Computed values

M-YTaO4, copper dopant on a tantalum site (CuTa), 25% Cu substitution
functional: PBEsol
net μ_spin per cell: 2 μB
largest on-site spin moment: 0.557 μB

Al3NP2 (space group P3m1), neutral vacant nitrogen site (VN) (4-fold site), 36 atoms/cell
functional: PBEsol+D3
remark: doubtful
net μ_spin per cell: 0.240 μB
largest on-site spin moment: 0.037 μB

B7P4AsSb2 (space group Cm), neutral vacant antimony site (VSb) (site 1 of 2), 28 atoms/cell
functional: PBEsol
net μ_spin per cell: 0.920 μB
largest on-site spin moment: 0.112 μB

cubic BaSnO3 (space group Pm-3m), gallium dopant on a tin site (GaSn), substituted fraction x = 1/8
functional: PBEsol
remark: doubtful
net μ_spin per cell: 0.289 μB
largest on-site spin moment: 0.026 μB

Pd2Au3Cu (space group C2/m), cobalt dopant on a palladium site (CoPd) (site 1 of 3), substituted fraction x = 1/12
functional: PBEsol
remark: doubtful
net μ_spin per cell: 2.453 μB
largest on-site spin moment: 2.017 μB

KTlCl2 (space group R3m), barium dopant on a potassium site (BaK), substituted fraction x = 1/7
functional: PBEsol
net μ_spin per cell: 1 μB
largest on-site spin moment: 0.120 μB

Al7As2Sb5 (space group R3m), lead dopant on an aluminum site (PbAl) (site 3 of 7), substituted fraction x = 1/21
functional: r2SCAN
remark: doubtful
net μ_spin per cell: 0.333 μB
largest on-site spin moment: 0.049 μB

K2IrF6 (space group P-3m1), strontium dopant on a potassium site (SrK), substituted fraction x = 1/6
functional: r2SCAN
net μ_spin per cell: 2 μB
largest on-site spin moment: 0.398 μB

Bi3Te2S (space group P-3m1), Si substituting for Bi (next to 3 Bi), 1 in 18
functional: HSE06+D3(BJ)
remark: doubtful
net μ_spin per cell: 0.500 μB
largest on-site spin moment: 0.085 μB

Sc2ZnO4 (space group Fd-3m), copper dopant on a zinc site (CuZn), substituted fraction x = 1/4
functional: optPBE-vdW
net μ_spin per cell: 0.999 μB
largest on-site spin moment: 0.595 μB

B20 CoSi, copper dopant on a silicon site (CuSi), substituted fraction x = 1/16
functional: vdW-DF2
remark: doubtful: the moment doesn't fit the electron count, so bands are partly filled on this k-mesh
net μ_spin per cell: 2.52 μB
largest on-site spin moment: 0.232 μB

SnSb2Te4 (space group R-3m), Nb substituting for Sb, 1 in 8
functional: rVV10
net μ_spin per cell: 2 μB
largest on-site spin moment: 1.460 μB

B-Nb2O5, germanium dopant on a niobium site (GeNb), substituted fraction x = 1/8
functional: optB86b-vdW
net μ_spin per cell: 1 μB
largest on-site spin moment: 0.563 μB

KAgF4 (space group I4/mcm), oxygen dopant on a fluorine site (OF), 3.12% O substitution
functional: PBEsol
net μ_spin per cell: 1 μB
largest on-site spin moment: 0.773 μB

MgSnP2O8 (space group C2/m), silicon dopant on a phosphorus site (SiP), substituted fraction x = 1/6
functional: r2SCAN+D3(BJ)
net μ_spin per cell: 1 μB
largest on-site spin moment: 0.606 μB

rhombohedral V2O3, silver dopant on a vanadium site (Ag_{V}), substituted fraction x = 1/16
functional: HSE06
net μ_spin per cell: 28 μB
largest on-site spin moment: 1.693 μB

Sr2ZnNSb (space group P21/m), neutral Sb vacancy, 30-atom cell
functional: r2SCAN
net μ_spin per cell: 0.989 μB
largest on-site spin moment: 0.016 μB

KCrS2O8 (space group P-3), N substituting for O (4-fold site), 1 in 24
functional: r2SCAN+rVV10
remark: doubtful: the run may have ended in a false, metastable or unconverged electronic or spin state
net μ_spin per cell: 10 μB

chalcopyrite AgGaS2 (space group I-42d), palladium dopant on a silver site (PdAg), 25% Pd substitution
functional: PBEsol
net μ_spin per cell: 0.974 μB
largest on-site spin moment: 0.436 μB

delafossite LaCuO2 (space group R-3m), sodium dopant on a lanthanum site (NaLa), substituted fraction x = 1/8
functional: r2SCAN+D3(BJ)
net μ_spin per cell: 2 μB
largest on-site spin moment: 0.174 μB

Ca4ZnSn2 (space group R-3m), arsenic dopant on a tin site (AsSn), substituted fraction x = 1/8
functional: PBEsol
remark: doubtful: two programs disagree under PBEsol
net μ_spin per cell: 0.998 μB

CaSc4NiO8 (space group R3m), F substituting for O (next to 1 Ni and 3 Sc), 1 in 16
functional: PBEsol
net μ_spin per cell: 3 μB
largest on-site spin moment: 1.485 μB

Ca2Al2O5 (space group Ima2), Sb substituting for Ca, 1 in 8
functional: WC
net μ_spin per cell: 1 μB

Sr3GeO5 (space group P-43m), bismuth dopant on a germanium site (BiGe), substituted fraction x = 1/4
functional: LDA
net μ_spin per cell: 0.999 μB
largest on-site spin moment: 0.150 μB